Relaxed structures from a DFT study of interstitial H near the interface of SiO2 on Si0.75Ge0.25(110) strained to Si

They can include metastable forms and reference structures, such as a clean host or a free molecule. Learned potentials proposed many of the starting structures, and made any amorphous part.

A periodic cell (Ge24H7O73Si128, charge +1), relaxed in r2SCAN:
232
Lattice="10.8886 0 0 0 11.5491 0 -0.1192 0.8476 31.2664" pbc="T T T"
Si 1.512 4.102 0.523
Si 1.496 0.326 0.591
Si 7.934 2.162 0.602
Si 7.969 6.079 0.613
Si 1.465 7.905 0.632
Si 2.901 2.208 0.749
Si 2.864 6.043 0.657
Si 2.728 9.885 0.676
Si 6.635 0.217 0.832
Si 6.685 4.136 0.816
Si 6.718 8.038 0.822
Si 8.078 9.938 0.785
Si 9.503 2.205 2.413
Si 0.023 4.124 2.432
Si 9.501 6.028 2.443
Si 0.01 0.305 2.479
Ge 0.021 7.954 2.553
Si 9.547 9.927 2.598
Si 4.033 6.053 2.69
Si 3.993 9.906 2.666
Si 5.348 0.249 2.761
Si 4.047 2.183 2.766
Ge 5.402 4.126 2.788
Ge 5.4 7.998 2.772
Si 8.156 2.197 4.405
Si 1.246 0.27 4.513
Si 1.294 4.164 4.461
Si 8.204 6.046 4.469
Si 6.787 0.29 4.593
Ge 2.616 2.201 4.624
Si 6.858 4.133 4.635
Si 2.674 6.052 4.58
Si 1.303 7.946 4.591
Si 6.83 7.95 4.647
Ge 2.65 9.901 4.608
Ge 8.189 9.907 4.576
Ge 9.486 2.172 6.392
Si 9.498 6.092 6.44
Si 10.854 0.239 6.476
Si 5.459 0.259 6.539
Si 5.473 4.145 6.536
Ge -0.013 4.161 6.461
Si 4.089 6.049 6.478
Si -0.022 7.982 6.531
Si 5.441 7.975 6.545
Si 4.085 9.898 6.536
Ge 4.08 2.209 6.568
Si 9.511 9.888 6.556
Si 8.115 2.19 8.348
Ge 1.365 0.262 8.427
Si 1.36 4.123 8.435
Ge 2.733 6.067 8.45
Ge 8.122 6.07 8.395
Si 6.792 0.258 8.473
Si 2.71 2.224 8.511
Si 6.778 4.112 8.478
Si 1.33 7.998 8.466
Si 6.74 8.007 8.508
Si 2.749 9.864 8.479
Si 8.144 9.893 8.474
Si 9.705 2.185 10.068
Si 0.037 4.145 10.382
Ge 5.409 4.118 10.444
Si 4.072 6.087 10.422
Ge 9.518 6.069 10.382
Si 0.011 8.018 10.428
Si 9.491 9.891 10.4
Si 0.01 11.763 10.416
Ge 5.397 11.824 10.429
Si 3.999 2.203 10.46
Si 5.428 7.987 10.469
Si 4.031 9.863 10.46
H 8.616 2.218 11.237
Si 2.675 2.188 12.396
Si 1.318 4.1 12.358
Ge 2.671 6.069 12.352
Ge 8.136 6.061 12.391
Si 1.294 8.018 12.408
Si 6.728 7.992 12.434
Si 2.702 9.895 12.415
Ge 8.162 9.892 12.393
Si 1.345 11.806 12.367
Si 6.696 11.768 12.435
Si 6.698 4.163 12.453
Si 7.897 2.194 12.662
Si 4.029 2.172 14.322
Ge 9.552 2.215 14.33
Si 0.003 4.172 14.303
Si 9.513 6.071 14.323
Si 5.369 4.094 14.383
Ge 4.058 6.087 14.357
Si -0.034 7.98 14.366
Si 5.414 8.034 14.403
Si 3.992 9.9 14.411
Si 9.469 9.857 14.388
Ge 0.013 11.758 14.356
Si 5.364 11.806 14.368
Si 1.436 4.103 16.174
Ge 8.065 6.055 16.214
Si 2.751 2.167 16.28
Ge 8.175 2.191 16.318
Si 6.719 4.098 16.295
Si 2.699 6.044 16.293
Si 8.065 9.905 16.274
Si 6.736 11.819 16.275
Ge 1.272 7.972 16.396
Si 6.676 8.017 16.399
Si 2.685 9.912 16.402
Si 1.334 11.843 16.356
Si 0.169 4.197 18.097
Si 9.495 5.941 18.08
Si 4.088 2.178 18.232
Si 9.652 2.324 18.223
Si 4.015 5.997 18.228
Si 9.389 9.966 18.192
Si 5.433 11.798 18.234
Si 5.416 4.108 18.268
Si 10.639 7.973 18.286
Si -0.054 11.804 18.287
Si 5.281 7.944 18.383
Si 3.991 9.968 18.398
H 3.159 2.161 19.401
O 8.602 2.752 19.417
O 8.556 5.503 19.364
O 1.04 4.342 19.502
O 6.419 11.749 19.549
O 6.356 4.096 19.626
O 3.075 6.014 19.575
O 8.493 10.104 19.568
O 0.85 11.571 19.639
O 6.101 7.679 19.804
O 3.118 10.263 19.773
Si 7.936 4.13 19.968
Si 1.9 5.344 20.455
Si 7.405 10.871 20.483
Si 0.264 7.926 20.57
Si 1.77 10.646 20.606
O 0.986 6.542 21.038
O 1.073 9.252 21.029
H 9.826 7.972 21.211
Si 6.1 8.195 21.337
O 6.62 9.729 21.314
O 8.261 4.145 21.519
O 8.084 11.902 21.52
O 2.517 4.515 21.679
O 4.615 8.212 21.997
O 1.98 11.476 21.959
O 6.989 7.223 22.296
O 3.129 2.11 22.596
O 4.973 4.004 22.59
Si 3.379 3.7 22.752
Si 7.713 0.85 23.018
O 6.627 2.036 23.014
Si 8.738 4.617 22.971
O 9.194 6.179 23.024
Si 2.11 0.993 23.169
O 9.988 3.734 23.451
Si 8.103 7.291 23.492
O 0.734 1.709 23.632
Si 6.101 3.433 23.622
Si 4.438 8.343 23.606
O 8.414 8.886 23.658
O 9.058 1.285 23.77
O 7.024 11.184 23.795
O 7.388 4.389 23.857
O 3.193 9.281 23.976
Si 10.234 2.303 24.175
O 4.128 6.867 24.217
O 5.814 8.941 24.233
O 2.946 4.069 24.277
Si 7.223 9.726 24.415
O 2.699 11.782 24.474
O 0.778 10.098 24.819
H 0.343 9.243 24.861
Si 2.378 10.27 24.971
O 5.351 3.28 25.058
O 7.824 6.868 25.051
Si 3.904 3.811 25.57
O 10.146 2.546 25.782
Si 3.62 6.707 25.753
O 2.017 6.97 25.847
O 7.578 9.927 25.979
O 10.299 7.176 26.105
O 9.09 4.897 26.322
O 4.012 5.245 26.325
Si 8.822 6.492 26.274
H 6.679 0.724 26.489
O 3.263 2.693 26.524
O 2.847 10.016 26.506
O 4.384 7.858 26.58
Si 9.47 3.45 26.94
Si 0.811 7.042 26.918
Si 6.758 10.905 26.998
O 5.289 10.303 27.19
Si 4.065 9.284 27.279
O 8.125 2.812 27.592
O 8.156 7.05 27.632
O 1.369 1.314 27.778
Si 2.644 2.285 27.944
O 0.876 5.758 27.871
O 1.012 8.307 27.89
O 10.468 3.589 28.213
O 7.466 10.886 28.454
O 9.858 12.038 28.532
O 2.169 3.63 28.722
O 9.677 9.434 28.698
O 3.728 1.484 28.848
Si 0.788 4.468 28.813
O 3.847 8.891 28.841
O 7.371 4.96 28.91
Si 0.531 12.132 28.945
O 5.927 2.838 29.049
Si 7.448 3.36 28.958
Si 7.432 6.558 28.979
Si 0.351 9.19 29.049
O 5.93 7.164 29.071
O 1.105 10.624 29.125
Si 8.93 10.821 29.081
Si 4.768 7.998 29.835
Si 4.803 2.066 29.901
O 8.303 2.913 30.277
O 8.326 6.98 30.28
O 0.652 1.343 30.376
O 0.545 4.881 30.362
O 0.467 8.521 30.518
O 3.792 6.981 30.641
O 8.876 10.915 30.691
O 5.521 0.908 30.772
H 3.561 10.746 30.81
O 4.014 3.06 30.908
O 5.509 9.011 30.855
H 5.585 5.037 30.973

A periodic cell (Ge24H7O73Si128, charge +1), relaxed in r2SCAN:
232
Lattice="10.8886 0 0 0 11.5491 0 -0.1192 0.8476 31.2664" pbc="T T T"
Si 1.506 4.104 0.53
Si 1.491 0.329 0.597
Si 7.932 2.163 0.606
Si 7.966 6.081 0.617
Si 1.46 7.906 0.636
Si 2.862 6.043 0.661
Si 2.723 9.887 0.683
Si 6.63 0.22 0.834
Si 2.899 2.209 0.754
Si 6.681 4.138 0.812
Si 6.713 8.04 0.828
Si 8.074 9.94 0.788
Si 9.493 2.209 2.424
Si 0.017 4.126 2.442
Si 0.005 0.307 2.487
Si 9.489 6.032 2.454
Ge 0.011 7.956 2.554
Si 9.539 9.932 2.603
Si 4.027 6.053 2.694
Si 3.989 9.906 2.67
Si 5.345 0.248 2.765
Si 4.044 2.186 2.771
Ge 5.404 4.125 2.786
Ge 5.397 7.997 2.779
Si 8.153 2.197 4.423
Si 1.246 0.269 4.517
Si 1.28 4.162 4.475
Si 8.195 6.05 4.484
Si 6.783 0.292 4.597
Ge 2.613 2.199 4.629
Si 6.849 4.14 4.64
Si 2.659 6.052 4.578
Si 1.29 7.949 4.59
Ge 2.648 9.895 4.613
Ge 8.189 9.905 4.586
Si 6.815 7.96 4.662
Ge 9.472 2.16 6.422
Si 10.86 0.236 6.481
Si 5.453 0.256 6.536
Ge -0.023 4.148 6.481
Si 5.45 4.161 6.528
Si 4.065 6.066 6.478
Si 9.492 6.093 6.454
Si -0.022 7.976 6.54
Ge 4.076 2.214 6.57
Si 5.43 7.978 6.571
Si 4.059 9.917 6.557
Si 9.511 9.889 6.569
Si 8.09 2.146 8.354
Si 6.765 4.084 8.445
Ge 8.139 6.028 8.422
Si 6.774 0.234 8.47
Ge 1.308 0.32 8.471
Si 2.721 2.231 8.52
Si 1.356 4.123 8.454
Ge 2.737 6.061 8.467
Si 1.33 8.017 8.479
Si 6.749 7.986 8.525
Si 2.722 9.89 8.511
Si 8.144 9.875 8.486
Si 10.829 0.316 10.444
Si 9.267 2.509 10.386
H 8.314 3.751 10.403
Si 0.075 4.142 10.409
Si 4.093 6.079 10.429
Ge 9.57 6.098 10.401
Si 0.025 8.066 10.437
Si 9.488 9.957 10.418
Ge 5.415 11.815 10.447
Si 4.014 2.208 10.467
Ge 5.459 4.098 10.458
Si 5.434 7.981 10.479
Si 4.027 9.879 10.473
Si 8.108 2.144 12.43
Si 2.697 2.192 12.409
Si 1.345 4.112 12.375
Ge 8.151 6.019 12.386
Ge 2.701 6.071 12.36
Si 1.306 8.033 12.413
Si 6.745 7.968 12.435
Si 2.696 9.911 12.418
Ge 8.158 9.873 12.401
Si 1.315 11.846 12.366
Si 6.76 11.8 12.424
Si 6.777 4.073 12.455
Si 4.058 2.173 14.326
Ge 9.534 2.206 14.309
Si 0.01 4.152 14.309
Si 9.527 6.065 14.323
Si 5.411 4.083 14.358
Ge 4.09 6.081 14.359
Si -0.021 7.975 14.37
Si 5.428 8.033 14.398
Si 4.018 9.927 14.4
Si 9.488 9.862 14.388
Ge 0.027 11.771 14.381
Si 5.415 11.821 14.351
Si 1.454 4.099 16.17
Ge 8.077 6.056 16.212
Si 2.775 2.165 16.281
Ge 8.198 2.194 16.313
Si 6.735 4.097 16.288
Si 2.72 6.037 16.289
Si 8.086 9.906 16.277
Si 6.76 11.825 16.274
Ge 1.299 7.973 16.389
Si 6.69 8.025 16.399
Si 2.716 9.913 16.399
Si 1.361 11.84 16.365
Si 0.188 4.196 18.093
Si 9.514 5.943 18.075
Si 4.111 2.179 18.233
Si 9.667 2.326 18.219
Si 4.032 5.994 18.226
Si 9.411 9.968 18.194
Si 5.454 11.797 18.232
Si 5.439 4.11 18.263
Si 10.664 7.973 18.279
Si -0.033 11.809 18.29
Si 5.295 7.945 18.384
Si 4.01 9.97 18.402
H 3.183 2.161 19.402
O 8.627 2.755 19.422
O 8.589 5.506 19.371
O 1.051 4.346 19.502
O 6.444 11.748 19.545
O 6.381 4.104 19.62
O 3.093 6.011 19.575
O 8.518 10.102 19.574
O 0.862 11.579 19.649
O 6.115 7.677 19.805
O 3.131 10.268 19.772
Si 7.959 4.133 19.968
Si 1.915 5.345 20.453
Si 7.426 10.869 20.483
Si 0.281 7.926 20.565
Si 1.784 10.648 20.608
O 1.006 6.545 21.038
O 1.087 9.254 21.03
H 9.841 7.968 21.203
Si 6.113 8.196 21.337
O 6.636 9.729 21.313
O 8.269 4.148 21.523
O 8.097 11.901 21.524
O 2.527 4.514 21.678
O 4.629 8.215 21.998
O 1.994 11.473 21.966
O 7 7.223 22.299
O 3.138 2.111 22.602
O 4.982 4.004 22.593
Si 3.388 3.701 22.752
Si 7.722 0.849 23.02
O 6.635 2.034 23.018
Si 8.746 4.617 22.974
O 9.203 6.179 23.031
Si 2.118 0.993 23.173
O 9.996 3.734 23.456
Si 8.112 7.292 23.495
O 0.742 1.708 23.638
Si 6.109 3.431 23.624
Si 4.448 8.344 23.607
O 8.424 8.886 23.665
O 9.065 1.285 23.776
O 7.032 11.184 23.799
O 7.397 4.387 23.862
O 3.204 9.284 23.978
Si 10.242 2.302 24.18
O 4.133 6.869 24.22
O 5.824 8.941 24.238
O 2.954 4.073 24.277
Si 7.232 9.726 24.419
O 2.706 11.784 24.481
H 0.357 9.236 24.833
O 0.785 10.094 24.819
Si 2.385 10.27 24.971
O 5.357 3.28 25.061
O 7.828 6.868 25.054
Si 3.91 3.813 25.57
O 10.151 2.547 25.787
Si 3.626 6.708 25.754
O 2.022 6.971 25.852
O 7.584 9.929 25.984
O 10.303 7.176 26.111
O 9.092 4.899 26.328
O 4.018 5.246 26.327
Si 8.825 6.493 26.278
H 6.682 0.726 26.493
O 3.264 2.697 26.526
O 2.85 10.015 26.508
O 4.388 7.858 26.584
Si 9.473 3.451 26.944
Si 0.815 7.043 26.921
Si 6.761 10.906 27
O 5.292 10.304 27.192
Si 4.068 9.284 27.281
O 8.127 2.814 27.598
O 8.157 7.052 27.636
O 1.37 1.316 27.782
Si 2.645 2.288 27.945
O 0.879 5.761 27.877
O 1.015 8.309 27.894
O 10.469 3.59 28.218
O 7.466 10.888 28.458
O 9.858 12.04 28.538
O 2.17 3.631 28.727
O 9.678 9.437 28.704
O 3.73 1.488 28.848
Si 0.789 4.469 28.817
O 3.849 8.894 28.844
O 7.378 4.962 28.92
Si 0.532 12.134 28.948
Si 7.451 3.363 28.963
Si 7.434 6.561 28.984
O 5.928 2.845 29.056
O 5.93 7.164 29.078
Si 0.353 9.192 29.052
O 1.105 10.627 29.131
Si 8.93 10.823 29.085
Si 4.766 7.999 29.837
Si 4.802 2.071 29.902
O 8.304 2.912 30.284
O 8.326 6.988 30.286
O 0.651 1.345 30.381
O 0.544 4.881 30.367
O 0.468 8.521 30.52
O 3.788 6.983 30.643
O 8.873 10.916 30.696
O 5.518 0.91 30.773
H 3.558 10.752 30.819
O 4.011 3.062 30.912
O 5.504 9.01 30.862
H 5.584 5.037 30.966

A periodic cell (Ge24H7O73Si128, charge +1), relaxed in r2SCAN:
232
Lattice="10.8886 0 0 0 11.5491 0 -0.1192 0.8476 31.2664" pbc="T T T"
Si 1.505 4.103 0.526
Si 1.489 0.326 0.595
Si 7.923 2.161 0.597
Si 7.956 6.077 0.615
Si 1.457 7.904 0.633
Si 2.857 6.042 0.659
Si 2.72 9.885 0.68
Si 6.627 0.215 0.829
Si 2.894 2.207 0.75
Si 6.673 4.135 0.812
Si 6.705 8.037 0.829
Si 8.069 9.936 0.786
Si 9.496 2.205 2.399
Si 0.015 4.125 2.436
Si 9.487 6.026 2.445
Si 0.001 0.305 2.485
Ge 0.003 7.954 2.548
Si 9.533 9.928 2.601
Si 4.02 6.049 2.696
Si 3.978 9.908 2.672
Si 5.339 0.249 2.759
Si 4.038 2.182 2.769
Ge 5.394 4.123 2.787
Ge 5.384 7.997 2.779
Si 8.159 2.195 4.397
Si 1.228 0.275 4.527
Si 1.275 4.16 4.474
Si 8.192 6.049 4.473
Si 6.779 0.287 4.592
Ge 2.604 2.201 4.625
Si 6.852 4.133 4.634
Si 2.649 6.054 4.579
Si 1.278 7.945 4.586
Ge 2.624 9.898 4.608
Ge 8.176 9.902 4.58
Si 6.812 7.948 4.655
Si 9.503 2.173 6.323
Si 9.489 6.089 6.443
Si 5.416 0.239 6.514
Si 10.828 0.258 6.495
Ge 10.846 4.138 6.479
Si 5.433 4.162 6.512
Si 4.052 6.061 6.482
Si 10.86 7.981 6.538
Si 4.049 9.882 6.537
Ge 4.059 2.208 6.575
Si 5.429 7.973 6.56
Si 9.501 9.891 6.558
Ge 7.884 2.191 8.072
Ge 8.141 6.08 8.414
Ge 1.336 0.28 8.461
Si 2.704 2.222 8.529
Si 1.327 4.097 8.468
Si 6.7 4.197 8.473
Ge 2.706 6.05 8.465
Si 1.326 7.997 8.473
Si 6.744 8.008 8.523
Si 2.727 9.877 8.493
Si 8.161 9.886 8.489
Si 6.713 11.725 8.466
H 9.037 2.16 9.285
Si 4.067 6.09 10.429
Ge 9.533 6.069 10.414
Si 0.022 8.02 10.438
Si 9.507 9.896 10.427
Si 4.005 2.202 10.469
Si 0.058 4.147 10.451
Ge 5.405 4.125 10.476
Si 5.43 7.987 10.478
Si 4.027 9.86 10.469
Si 0.039 11.76 10.484
Ge 5.395 11.817 10.46
Si 9.709 2.188 10.71
Si 2.697 2.188 12.416
Si 8.104 2.192 12.399
Si 1.364 4.123 12.4
Si 6.781 4.113 12.426
Ge 2.707 6.085 12.38
Ge 8.141 6.062 12.407
Si 1.31 8.02 12.423
Si 6.74 7.993 12.444
Si 2.736 9.88 12.444
Ge 8.169 9.891 12.405
Si 1.389 11.786 12.411
Si 6.774 11.815 12.413
Si 4.07 2.172 14.326
Ge 9.539 2.218 14.305
Si 0.02 4.159 14.323
Si 9.537 6.067 14.331
Si 5.426 11.823 14.342
Si 5.434 4.076 14.354
Ge 4.119 6.075 14.361
Si -0.017 7.981 14.376
Si 5.449 8.034 14.422
Si 4.048 9.911 14.418
Si 9.493 9.863 14.395
Ge 0.027 11.775 14.376
Si 1.466 4.101 16.181
Ge 8.093 6.053 16.224
Si 2.785 2.168 16.282
Ge 8.206 2.193 16.315
Si 6.748 4.094 16.292
Si 2.736 6.038 16.286
Si 8.093 9.91 16.284
Si 6.766 11.825 16.272
Ge 1.313 7.974 16.389
Si 6.712 8.019 16.412
Si 2.72 9.921 16.4
Si 1.362 11.848 16.364
Si 0.201 4.196 18.102
Si 9.53 5.942 18.084
Si 4.118 2.179 18.236
Si 9.678 2.327 18.22
Si 4.04 5.996 18.226
Si 9.422 9.969 18.198
Si 5.461 11.799 18.23
Si 5.443 4.111 18.262
Si 10.677 7.975 18.282
Si -0.024 11.811 18.294
Si 5.303 7.946 18.385
Si 4.016 9.972 18.402
H 3.188 2.164 19.405
O 8.635 2.759 19.42
O 8.6 5.509 19.377
O 1.062 4.34 19.513
O 6.455 11.745 19.54
O 6.389 4.107 19.617
O 3.097 6.013 19.572
O 8.53 10.1 19.579
O 0.873 11.582 19.652
O 6.117 7.676 19.809
O 3.141 10.269 19.776
Si 7.966 4.135 19.969
Si 1.924 5.347 20.456
Si 7.433 10.868 20.483
Si 0.291 7.929 20.568
Si 1.794 10.65 20.611
O 1.014 6.547 21.041
O 1.097 9.256 21.033
H 9.851 7.971 21.206
Si 6.115 8.197 21.339
O 6.641 9.729 21.313
O 8.27 4.145 21.525
O 8.1 11.902 21.525
O 2.541 4.521 21.682
O 4.631 8.218 22
O 2.003 11.475 21.969
O 7.001 7.223 22.301
O 3.143 2.114 22.603
O 4.991 4.005 22.599
Si 3.396 3.704 22.756
Si 7.727 0.848 23.022
O 6.638 2.032 23.024
Si 8.751 4.615 22.976
O 9.205 6.178 23.033
Si 2.126 0.996 23.175
O 10.003 3.734 23.455
Si 8.113 7.29 23.496
O 0.748 1.709 23.64
Si 6.115 3.429 23.631
Si 4.45 8.345 23.609
O 8.427 8.884 23.668
O 9.071 1.284 23.774
O 7.039 11.182 23.801
O 7.405 4.383 23.868
O 3.204 9.284 23.98
Si 10.247 2.303 24.179
O 4.134 6.869 24.22
O 5.825 8.941 24.24
O 2.959 4.073 24.28
Si 7.234 9.725 24.421
O 2.713 11.787 24.483
H 0.358 9.243 24.819
O 0.787 10.101 24.815
Si 2.387 10.274 24.971
O 5.361 3.28 25.067
O 7.825 6.867 25.054
Si 3.913 3.813 25.574
O 10.152 2.547 25.787
Si 3.624 6.707 25.754
O 2.02 6.966 25.849
O 7.583 9.926 25.987
O 10.3 7.177 26.11
O 9.092 4.899 26.327
O 4.02 5.247 26.33
Si 8.823 6.492 26.278
H 6.681 0.723 26.495
O 3.264 2.698 26.528
O 2.848 10.017 26.509
O 4.384 7.859 26.585
Si 9.471 3.451 26.942
Si 0.813 7.042 26.918
Si 6.759 10.903 27.002
O 5.29 10.302 27.193
Si 4.064 9.285 27.281
O 8.122 2.814 27.591
O 8.154 7.05 27.636
O 1.363 1.317 27.78
Si 2.639 2.287 27.944
O 0.874 5.76 27.876
O 1.015 8.308 27.89
O 10.463 3.59 28.219
O 7.463 10.884 28.461
O 9.852 12.038 28.539
O 2.165 3.631 28.727
O 9.677 9.434 28.699
O 3.72 1.483 28.849
Si 0.784 4.469 28.816
O 3.843 8.894 28.844
O 7.365 4.96 28.914
Si 0.527 12.134 28.947
O 5.92 2.839 29.048
Si 7.441 3.36 28.955
Si 7.427 6.559 28.981
Si 0.351 9.191 29.048
O 5.925 7.165 29.076
O 1.102 10.627 29.128
Si 8.927 10.818 29.085
Si 4.761 7.999 29.837
Si 4.797 2.066 29.899
O 8.295 2.909 30.275
O 8.318 6.982 30.285
O 0.646 1.344 30.38
O 0.539 4.881 30.366
O 0.467 8.52 30.516
O 3.785 6.982 30.644
O 8.872 10.906 30.697
O 5.514 0.906 30.768
H 3.556 10.746 30.816
O 4.009 3.057 30.912
O 5.499 9.011 30.861
H 5.57 5.036 30.971

A periodic cell (Ge24H7O73Si128, net moment 1 μB), relaxed in r2SCAN:
232
Lattice="10.8886 0 0 0 11.5491 0 -0.1192 0.8476 31.2664" pbc="T T T"
Si 1.511 4.107 0.54
Si 1.493 0.333 0.612
Si 7.933 2.169 0.625
Si 7.968 6.085 0.625
Si 1.463 7.911 0.647
Si 2.863 6.048 0.672
Si 2.727 9.892 0.695
Si 6.633 0.223 0.846
Si 2.9 2.212 0.766
Si 6.682 4.143 0.827
Si 6.714 8.044 0.836
Si 8.075 9.944 0.799
Si 9.495 2.211 2.446
Si 0.021 4.128 2.447
Si 0.005 0.312 2.499
Si 9.499 6.031 2.454
Ge 0.012 7.963 2.561
Si 9.539 9.935 2.613
Si 4.028 6.057 2.704
Si 3.989 9.914 2.684
Si 5.349 0.256 2.776
Si 4.044 2.188 2.783
Ge 5.401 4.13 2.801
Ge 5.395 8.003 2.786
Si 1.237 0.278 4.537
Si 8.161 2.202 4.456
Si 1.283 4.167 4.482
Si 8.207 6.045 4.481
Si 6.786 0.297 4.611
Ge 2.61 2.206 4.641
Si 2.656 6.062 4.587
Si 1.291 7.956 4.598
Ge 2.645 9.907 4.626
Ge 8.184 9.91 4.595
Si 6.853 4.138 4.65
Si 6.833 7.945 4.656
Si 10.845 0.246 6.505
Ge 9.467 2.179 6.472
Ge -0.023 4.16 6.486
Si 5.438 4.17 6.527
Si 4.062 6.062 6.484
Si 9.493 6.095 6.458
Si -0.026 7.982 6.544
Si 4.107 9.888 6.535
Si 5.458 0.263 6.551
Ge 4.071 2.215 6.585
Si 5.448 7.966 6.551
Si 9.511 9.89 6.573
Ge 1.408 0.235 8.415
Si 8.053 2.234 8.405
Ge 8.123 6.068 8.418
Si 6.783 0.271 8.486
Si 2.703 2.224 8.532
Si 1.329 4.103 8.47
Si 6.726 4.14 8.466
Ge 2.713 6.05 8.466
Si 1.337 7.998 8.472
Si 6.75 8.012 8.518
Si 2.779 9.846 8.475
Si 8.146 9.911 8.489
H 10.174 1.218 10.443
Si 9.226 2.53 10.379
Si -0.005 4.138 10.406
Si 4.066 6.089 10.43
Ge 9.54 6.079 10.398
Si 0.025 8.009 10.433
Si 9.495 9.838 10.416
Si 0.244 11.452 10.444
Ge 5.404 11.815 10.443
Si 4.01 2.202 10.467
Ge 5.404 4.131 10.46
Si 5.436 7.984 10.477
Si 4.044 9.857 10.469
Si 2.683 2.181 12.397
Si 8.068 2.236 12.366
Si 1.313 4.088 12.356
Si 6.737 4.13 12.441
Ge 2.673 6.056 12.359
Ge 8.135 6.057 12.389
Si 1.311 8.015 12.415
Si 6.746 7.996 12.44
Ge 8.161 9.909 12.397
Si 1.421 11.752 12.417
Si 6.769 11.839 12.402
Si 2.76 9.858 12.451
Ge 9.524 2.218 14.249
Si 4.053 2.17 14.313
Si 0.008 4.153 14.302
Si 9.529 6.063 14.315
Si 5.422 11.825 14.331
Si 5.397 4.088 14.363
Ge 4.083 6.077 14.353
Si -0.025 7.977 14.363
Si 5.447 8.017 14.417
Si 4.066 9.899 14.424
Si 9.487 9.86 14.383
Ge 0.015 11.775 14.351
Si 1.454 4.098 16.163
Ge 8.091 6.045 16.213
Si 2.773 2.165 16.269
Ge 8.207 2.192 16.275
Si 6.74 4.09 16.28
Si 2.716 6.04 16.284
Si 8.081 9.906 16.27
Si 1.351 11.845 16.345
Si 6.76 11.828 16.261
Ge 1.299 7.976 16.38
Si 6.708 8.006 16.405
Si 2.714 9.919 16.391
Si 0.193 4.19 18.087
Si 9.523 5.935 18.073
Si 4.11 2.179 18.221
Si 9.667 2.324 18.191
Si 4.034 5.991 18.216
Si 9.409 9.969 18.183
Si 5.454 11.799 18.217
Si 5.441 4.108 18.251
Si 10.661 7.975 18.268
Si -0.033 11.808 18.274
Si 5.294 7.944 18.373
Si 4.006 9.973 18.391
H 3.187 2.163 19.396
O 8.62 2.749 19.395
O 8.595 5.503 19.373
O 1.057 4.334 19.501
O 6.436 11.744 19.542
O 6.379 4.105 19.617
O 3.104 5.999 19.576
O 8.52 10.105 19.571
O 0.861 11.579 19.64
O 6.106 7.677 19.805
O 3.139 10.275 19.774
Si 7.96 4.125 19.951
Si 1.916 5.342 20.443
Si 0.283 7.928 20.547
Si 7.423 10.869 20.473
Si 1.784 10.649 20.597
O 1.007 6.546 21.024
O 1.091 9.253 21.022
H 9.851 7.97 21.203
Si 6.109 8.198 21.331
O 6.64 9.728 21.314
O 8.277 4.124 21.511
O 8.089 11.901 21.521
O 2.516 4.518 21.683
O 4.627 8.222 22.001
O 1.982 11.472 21.963
O 6.991 7.223 22.3
O 3.125 2.111 22.603
O 4.972 4 22.59
Si 3.377 3.701 22.75
Si 7.714 0.847 23.015
O 6.621 2.027 23.019
Si 8.742 4.61 22.958
O 9.196 6.173 23.017
Si 2.107 0.989 23.168
O 9.992 3.736 23.461
Si 8.109 7.286 23.489
O 0.731 1.704 23.64
Si 6.101 3.429 23.617
Si 4.448 8.346 23.608
O 8.424 8.88 23.663
O 9.053 1.29 23.775
O 7.391 4.385 23.846
O 7.032 11.18 23.798
O 3.204 9.285 23.983
Si 10.232 2.303 24.182
O 4.13 6.87 24.22
O 5.823 8.939 24.244
O 2.949 4.071 24.278
Si 7.233 9.723 24.417
O 2.697 11.784 24.479
H 0.36 9.228 24.837
O 0.785 10.088 24.828
O 7.831 6.862 25.05
Si 2.385 10.271 24.975
O 5.354 3.285 25.059
Si 3.907 3.813 25.57
O 10.143 2.545 25.79
Si 3.621 6.709 25.754
O 2.017 6.973 25.851
O 7.591 9.927 25.981
O 10.3 7.174 26.113
O 9.089 4.897 26.332
O 4.013 5.247 26.325
Si 8.822 6.491 26.28
H 6.687 0.721 26.488
O 3.266 2.696 26.526
O 2.857 10.022 26.51
O 4.384 7.859 26.583
Si 0.813 7.046 26.925
Si 9.472 3.45 26.952
Si 6.769 10.903 26.999
O 5.301 10.298 27.188
Si 4.072 9.285 27.284
O 8.131 2.812 27.611
O 8.151 7.053 27.635
O 1.374 1.321 27.788
O 0.879 5.764 27.879
O 1.014 8.313 27.892
Si 2.65 2.291 27.95
O 10.476 3.593 28.218
O 7.475 10.89 28.455
O 9.864 12.043 28.544
O 2.176 3.639 28.723
O 9.683 9.441 28.706
O 3.738 1.493 28.849
Si 0.794 4.473 28.824
O 3.853 8.896 28.844
O 7.381 4.965 28.915
Si 7.454 3.365 28.978
Si 7.431 6.564 28.988
Si 0.537 12.138 28.958
O 5.931 2.849 29.064
O 5.926 7.162 29.075
Si 0.357 9.196 29.057
O 1.111 10.63 29.126
Si 8.934 10.826 29.093
Si 4.768 8.001 29.845
Si 4.805 2.075 29.913
O 8.308 2.921 30.297
O 8.323 6.991 30.287
O 0.658 1.347 30.387
O 0.55 4.884 30.37
O 0.476 8.526 30.521
O 3.787 6.989 30.648
O 8.872 10.918 30.7
O 5.522 0.914 30.779
H 3.553 10.757 30.823
O 4.007 3.064 30.915
O 5.514 9.015 30.858
H 5.591 5.04 30.975
